DFT results

Formula; Symmetry; System; Method; Remark; Result
CaMgPt2Al2; P-3m1, trigonal; -; DFT (r2SCAN); -; "bare conduction-electron plasma energy Ep 5.91 eV; minimum unscreened plasma energy over polarizations 4.36 eV; energy of the lowest-lying plasmon 2.79 eV; width of the transparent window on the high-energy side of the plasmon 0.00 eV; LSPR quality factor −ε′/ε″ (λ = 633 nm) 0.47; solar absorptance of an opaque sample 33 %"
Ta6GaSb; Pm-3, cubic; -; DFT (r2SCAN); -; "real dielectric function ε1(633 nm) 3.6; ε2 at 633 nm 28"
CoIrP; F-43m; -; DFT (r2SCAN); -; "Co 3d partial density of states at the Fermi level per eV per Co atom 0.53; Ir 5d partial density of states at the Fermi level per eV per Ir atom 0.27; P 3p partial density of states at the Fermi level per eV per P atom 0.11"
Rh2TiIn; P4/mmm, tetragonal; -; DFT (r2SCAN); -; "colour parameter L* 76; colour parameter a* -1; b* value -1; metric chroma C*ab 2"
BaPtIn3; P4/nmm, tetragonal; -; DFT (r2SCAN); -; "position of the reflectivity dip 460 nm; dip reflectivity R_dip 50 %"
La2Rh2CuGe3; Amm2, orthorhombic; -; DFT (r2SCAN); -; bulk modulus 111 GPa
Cs6At2Br3; C2/m, monoclinic; -; r2SCAN+rVV10; -; "mean atoms-in-molecules (AIM) charge on Cs 0.77 e; mean atoms-in-molecules (AIM) charge on At -0.81 e; mean atoms-in-molecules (AIM) charge on Br -0.85 e"
La2RuPt3Al4; P-4m2; 99Ru Mössbauer spectrum; DFT (r2SCAN); -; "δIS (Ru, rel. to Ru metal) -0.31 mm/s; signed quadrupole coupling constant (QCC) of Ru 0.60 mm/s; Vzz at the Ru nucleus 7.73 ×10²¹ V/m²; asymmetry parameter of the electric field gradient at Ru 0.00"
Sc2HfZr6; C2/m, monoclinic; -; DFT (r2SCAN); -; "shortest Sc–Zr distance 3.14 Å; shortest Zr–Zr distance 3.15 Å; shortest Sc–Hf distance 3.16 Å"
Fr2KYF6; Fm-3m, cubic; -; DFT (r2SCAN); -; "number of 3p electrons per potassium atom in filled states 6.0; occupied K 3p band center relative to the valence band maximum -8.80 eV; number of 4d electrons per yttrium atom in filled states 1.0; occupied Y 4d band center relative to the valence band maximum -1.21 eV; number of 2p electrons per fluorine atom in filled states 5.7; occupied F 2p band center relative to the valence band maximum -0.49 eV"
MnCoSi2; P4/mmm, tetragonal; -; DFT (r2SCAN); -; bulk modulus 253 GPa
Ca4ZnIn3; P4/mmm, tetragonal; -; DFT (r2SCAN); metallic, and in good metals electrons carry most of the heat; "B/G ratio 1.55; vl 4.03 km/s; shear wave velocity 2.38 km/s; mean sound speed 2.63 km/s; Debye temperature θD 260 K; minimum phonon thermal conductivity 0.54 W/m·K"
CrNi2Si3; Pmc21, orthorhombic; -; DFT (r2SCAN); -; ρλ figure of merit along the worst transport axis 72.4 ×10⁻¹⁶ Ω m²
VMoCo6; P-6m2; -; DFT (r2SCAN); -; "Vzz at the V nucleus -0.95 ×10²¹ V/m²; asymmetry parameter of the electric field gradient at V 0.00; magnitude of e²qQ/h at the V site 1.19 MHz; highest ν_NQR(V) 0.255 MHz; Vzz at the Mo nucleus -2.51 ×10²¹ V/m²; asymmetry parameter of the electric field gradient at Mo 0.00"
LaPd6Al; P4/mmm, tetragonal; -; DFT (r2SCAN); -; bulk modulus 139 GPa
La2RuSn4; Amm2; -; DFT (r2SCAN); -; "La 5d partial density of states at the Fermi level per eV per La atom 0.72; La 4f partial density of states at the Fermi level per eV per La atom 0.11; Ru 4d partial density of states at the Fermi level per eV per Ru atom 1.32; Sn 5s partial density of states at the Fermi level per eV per Sn atom 0.062; Sn 5p partial density of states at the Fermi level per eV per Sn atom 0.42"